Simulation summary

crystal	symmetry	method	50th-percentile optical transition energy [eV]	m_h* (harmonic average over directions) [m_e]
Ba₅As₂OSe	P4/mmm	PBEsol	3.207	0.262